Computed values

According to DFT (r2SCAN), KNaSi₄O₉ in R3 has a calculated density of 2.32 g/cc and a cohesive energy per atom of 5.87 eV/atom.